{"compound": "Au2GeSe3", "space_group": "Imm2", "method": "r2SCAN-L", "remark": "doubtful: it includes the strain energy of another functional's geometry", "formation energy per atom [eV atom⁻¹]": -0.02}